Compound; System; Theory; Remark; Lower bound of log10 of the TiN(100)-to-SiO2 uptake-rate ratio at 150 °C; Upper bound of the log10 uptake-rate ratio of TiN(100) to SiO2 at 150 °C
clean TiN(100) versus amorphous SiO2 with a surface OH density of 4.1 per nm²; "initial uptake of (2,4-dimethylpentadienyl)(ethylcyclopentadienyl)ruthenium after the inhibitor pyridine (100 Pa; a layer with a one-molecule gap in each cell wherever it stays), precursor pressure of 10 Pa"; transition-state theory on rev-vdW-DF2//r2SCAN+rVV10 (no better than guessing on published processes); "this method missed its lab check on sticking probabilities; first steps on ideal surfaces, not a film's selectivity; one patch of a glass that a learned potential made; the limits are for a further step that takes 1 s or no time; the slab has a lower form; this approach missed its lab check on selectivity; uptake on SiO2 is rough; uptake on TiN(100) may be too low"; -74.8; -65.4